Computed values

compound  space group  theory  result
monoclinic P3Sb  Pm  DFT-LDA  density of states within about 0.2 eV of the Fermi energy 0.184 states/eV per atom; G_VRH 30.65 GPa; Hill-averaged Young's modulus 77.70 GPa; Hill-averaged Poisson ratio 0.268; polycrystalline P-wave velocity 4.634 km/s; polycrystalline transverse sound velocity 2.610 km/s
tetragonal PdHgPb4  I422  DFT (PBE)  bulk modulus B_0 52 GPa
Janus SnSSe  P3m1  PW91  calculated direct band gap 1.187 eV
ScAl3O6  R3  SevenNet-0 (machine-learned potential)  volume per atom 9.5 Å³/atom